Simulation summary

[r2SCAN meta-GGA] wurtzite zinc oxide in P63mc, #186, F_O-Na_Zn complex, charge 0, Cs symmetry, local vibrational mode: the highest of 2, shared by the defect's F and Na, in a phonon gap: KE(defect F)/KE(mode) = 0.55, KE(defect Na)/KE(mode) = 0.36, polar angle θ of the displacement relative to c (defect F) = 78 deg
[PBEsol on r2SCAN geometries] iridium monosilicide in Pnma, #62, Cr_i diffusion, lattice constants ordered as b < a < c (remark: not checked against measurements): migration energy along [010] = 1.95 eV, activation energy for migration within the (100) plane = 1.98 eV, migration barrier in all three dimensions = 2.15 eV, transition-state solution energy of Cr, highest saddle, vs. elemental bulk Cr = 4.02 eV
[HSE06 on r2SCAN geometries] amorphous mixed oxide of indium, gallium and zinc in the atomic proportions 4:2:3, In atom (neighbours O at 2.07, 2.12 and 2.20 Å; H at 1.91 Å; nearest metal Zn at 2.66 Å; 1.9 Å from the defect) with the most spin in its sphere at an O vacancy holding one H (charge 0; as H on metal; the missing O was bonded to 2 In and 1 Zn; nearest metals Zn at 1.9 Å, In at 1.9 Å, In at 2.9 Å, In at 2.9 Å and Ga at 3.2 Å) (remark: not checked against measurements; a learned potential made the glass; this method's Ga and In couplings were 30 to 70% too small in two measured radicals; the isotropic part lacks core polarization; this form is never the stable one in HSE06): A_iso(¹¹⁵In) = 3005 MHz, ¹¹⁵In A-tensor principal value (smallest by absolute value) = 2897 MHz, ¹¹⁵In A-tensor principal value (middle by absolute value) = 2910 MHz, ¹¹⁵In HFCC (largest-magnitude principal component) = 3209 MHz
[harmonic transition-state theory on rev-vdW-DF2] reaction MoHCp(CO)* → MoH(Cp)* + CO* on Mo(110) (remark: this method missed its lab check on barriers; an adsorbate's ring lies on the surface, and has nearly left its metal; only an estimate, as no saddle converged): log10(k_rev/s⁻¹) at 300 °C, per site at unit coverages = 9.3
[PBE0-D3(BJ) on r2SCAN+rVV10 geometries] amorphous phase of Zn2SiO4, reaction Zn-O + H2 → Zn-H + H-O of one molecule with one Zn-O bond, a single bond of length 3.4 Å selected for low TS energy, target Zn bound to 3 O, departing O bound to 1 Si plus 1 Zn at 107° and 120° from the bond (remark: not checked against measurements; a learned potential made the glass; other bonds change too; the search is unsure in glasses with a metal; counted from a lower form of the glass): encounter complex energy relative to the infinitely separated molecule and glass = -0.11 eV
[BEEF-vdW on rev-vdW-DF2 geometries] unpassivated (110) face of rutile-structured SnO2, ordered monolayer of the carboxylic acid C5H10O2 (R-COOH → RCOO* + H*, R = butyl, H* on a surface anion) (remark: not checked against measurements; sensitive to the slab's thickness; a small difference, which magnifies errors; at one density or more, not every molecule is bonded to the surface; at one density or more, protons moved, so the layer isn't quite the equation's product): ΔE_rxn per additional molecule for a coverage change from 3.11 to 4.66 nm⁻² (exothermic if negative) = -0.7 eV
[HSE06 hybrid DFT] w-aluminum nitride, point defect Os_Al, overall spin moment 1 μB when the defect charge is 0, 2 μB when it is -1 (remark: such values missed their lab check): structural relaxation energy of the q = 0 state from the atomic positions of the q = -1 state = 0.71 eV, Huang–Rhys factor in charge state 0, starting from the geometry of charge state -1 = 12, effective mode energy in charge state 0, one-dimensional 0/-1 configuration coordinate = 51 meV, structural relaxation energy of the q = -1 state from the atomic positions of the q = 0 state = 0.70 eV, Huang–Rhys factor in charge state -1, starting from the geometry of charge state 0 = 12, effective mode energy in charge state -1, one-dimensional 0/-1 configuration coordinate = 49 meV
[r2SCAN molecular dynamics] rearranged form of amorphous SiO2 with F, one impact of a neutral 25 eV Kr atom, incident along the normal, on a line that passes 0.56 Å from F 1.4 Å below the top and 0.92 Å from Si 2.3 Å below the top, slab at 0 K (remark: not checked against measurements; the slab is thin for this impact; one trajectory, not a mean; a learned potential made the glass): θf (scattered Kr, from normal) = 21 deg, total scattering angle of reflected Kr with respect to the incident beam direction = 159 deg
[HISS] interstitial H near the interface of pseudomorphic Al0.5Ga0.5N on GaN(0001), 5.1 Å into the GaN from interface 2, the N face, (000-1), of GaN against Al0.5Ga0.5N, bonded to 1 N at charge +1, bonded to 3 Ga at charge -1, Fermi level at the VBM of GaN, against H2 molecules (remark: one site in one model; not checked against measurements): formation energy, charge state 0 = 3.13 eV, formation energy, charge state -1 = 5.54 eV
[rev-vdW-DF2] the reaction Ru(C6H6)(tmm)* → Ru(cyclo[CCHCHCHCHCH])(tmm)* + H* on Ru(0001) precovered with 10.1 O per nm², 1.59 nm² cell, tmm: trimethylenemethane (remark: this method missed its lab check on clean surfaces' barriers; any barrier to entering the layer is left out): Ea,app (from the gas-phase reactant) = -0.11 eV
[harmonic transition-state theory on r2SCAN+rVV10//rev-vdW-DF2] the reaction Al(CH3)2Cl* → Al(CH3)2* + Cl* on Al-terminated Al3Ta(110) precovered with 8.6 Cl per nm², 1.4 nm² cell (remark: the same calculation in rev-vdW-DF2 missed its lab check on clean surfaces' barriers; the surface itself rearranges; an adsorbed state may be short-lived; the layer has a lower arrangement that the search missed; the layer rearranges into a higher form than its reference, and a lower one may exist; may include a further rebuilding of the surface; may be too fast, as any rise to the separated fragments isn't counted; the reactant is unbound in this method, so this means little): log₁₀ of the forward rate constant kf (s⁻¹) at 200 °C = 0.7, log₁₀ of the forward rate constant kf (s⁻¹) at 300 °C = 3.1, log₁₀ of the forward rate constant kf (s⁻¹) at 400 °C = 4.8
[HSE06 ΔSCF on r2SCAN+rVV10 geometries] amorphous Si2N2O with 1.7 NH2, 3.4 OH and 3.4 NH per nm², surface N atom (bonded to 2 H and Si, and to C of the adsorbate; donating 2 H bonds to N; 0.7 Å below the adsorbate-free surface's top heavy atom) beside intact adsorbed butanal, coverage 0.85 per nm² (remark: its lab check passed, but had no case like this; one small patch, and a learned potential made the glass; the surface is metastable, as it has a lower form): EB(N 1s) (adsorbate-free surface E_vac = 0, calibrated to one experimental line) = 404.85 eV, N 1s chemical shift referenced to the substrate's own N 1s line = 2.59 eV
[optB86b-vdW] 4-layer stack of H-MoTe2 in AbA BaB AbA BaB stacking, stacking sequence read from the bottom up, capital letters denote anions (remark: not checked against measurements; sensitive to the choice of valence shells): interlayer binding energy per interface = 26.14 meV/Å²
[PBEsol on HSE06 geometries] h-BN in P63/mmc, Al on B's site next to N on B's site, at the measured lattice, charge -1, spin 1/2, about C1 symmetry, nucleus: N with 3 B at 1.43 to 1.48 Å, 1.48 Å from the atom with the most spin, the higher in isotropic coupling's size of 2 such (remark: this charge is never the stable one; a lower, rearranged state exists): isotropic hyperfine parameter A_iso of ¹⁴N = 8.65 MHz, dipolar hyperfine coupling T of ¹⁴N (A∥ = A_iso + 2T) = 2.09 MHz, ¹⁴N nuclear quadrupole coupling constant = -0.47 MHz, atomic spin population (Voronoi partitioning) = 0.046 electrons
[r2SCAN on HSE06 geometries] polar orthorhombic hafnium oxide in Pca21, #29, C_O-F_O complex, charge 0, spin 1/2, on the O site with 3 Hf at a mean 2.10 Å and the O site with 4 Hf at a mean 2.18 Å, about C1 symmetry, nucleus: O with 4 Hf at 2.12 to 2.25 Å, 2.56 Å from the atom with the most spin (remark: this charge is never the stable one; the electron may be partly the host's own): ¹⁷O quadrupolar coupling constant CQ = -1.14 MHz, atomic spin population (Voronoi partitioning) = 0.060 electrons
[HSE06 hybrid DFT] an O vacancy with 2 Al in place of 2 Hf beside it near the interface of amorphous HfO2 on amorphous InGaZnO4, 0.0 Å into the amorphous HfO2 from interface 1 (remark: one site in one model; the defect moves or rebonds away from this site; this method missed its lab check): isotropic O-17 hyperfine coupling constant of the atom with the largest spin density, charge state +1 = -52.2 MHz